DFT results

DFT-r2SCAN gives C4H8Br4O2Sn [Pbcn] an E_g (r2SCAN, no SOC) of 2.49 eV.